Calculated properties

In at the Σ7 (21-30)[0001] symmetric tilt grain boundary in hcp Ru (substituting for Ru 0.8 Å from the boundary plane, one solute atom per 0.61 nm²) was studied in DFT-r2SCAN (remark: this method missed its lab check), where its E_seg relative to a substitutional site in bulk Ru (negative if bound) equals -0.73 eV.